Calculated properties

Formula & Space group & Case & Functional & Remark & Surface formation energy [J/m2] \\
\hline
(100)-oriented CePtSi surface & I4$_{1}$md, #109 & d$_{slab}$ = 10.2 Å & MACE-MPA-0 (machine-learned potential) & - & 1.25 \\
(010)-oriented F$_{6}$LuRb$_{3}$ surface & C2/m, #12 & d$_{slab}$ = 13.1 Å & PET-MAD-S 1.6 (machine-learned potential) & - & 0.31 \\
(100)-oriented Hf$_{2}$RuSi$_{2}$ surface & P4/mbm, #127 & d$_{slab}$ = 12.5 Å & r2SCAN+SOC & doubtful: it includes the strain energy of another functional's geometry & 2.45 \\
(11$\bar{2}$0)-oriented InSe$_{2}$V surface & P$\bar{6}$m2, #187 & d$_{slab}$ = 8.2 Å & LDA & doubtful: it includes the strain energy of another functional's geometry & 1.05 \\
(11$\bar{2}$0)-oriented ordered Ag$_{3}$In$_{0.5}$Al$_{0.5}$ surface & R$\bar{3}$, #148 & d$_{slab}$ = 3.8 Å & r²SCAN & - & 0.96 \\
(110)-oriented Fr$_{2}$Te$_{3}$ surface & Cmc2$_{1}$, #36 & d$_{slab}$ = 13.9 Å & HSE12 & doubtful: it includes the strain energy of another functional's geometry & 0.10 \\
(100)-oriented LaPt$_{2}$ScZn surface & I$\bar{4}$m2, #119 & d$_{slab}$ = 4.1 Å & r²SCAN & - & 1.24 \\
(001)-oriented Ru$_{2}$Ta$_{3}$W surface & Imma, #74 & d$_{slab}$ = 20.1 Å & r2SCAN+D3(BJ)-ATM & - & 3.23 \\
(110)-oriented AgInLaMg surface & F$\bar{4}$3m, #216 & d$_{slab}$ = 5.1 Å & HSE06 & doubtful: it includes the strain energy of another functional's geometry & 0.83 \\
(110)-oriented CuRh$_{5}$ surface & P4/mmm, #123 & d$_{slab}$ = 3.8 Å & r2SCAN+rVV10+SOC & - & 2.87 \\
Hg4ZnSe2Te3 & R3m & (11-20) surface, 4.4 Å film & PBEsol & - & 0.12 \\
Sc4Zr5 & I4/mmm & (110) surface, 13.5 Å film & PET-OMAD-S (machine-learned potential) & - & 1.09 \\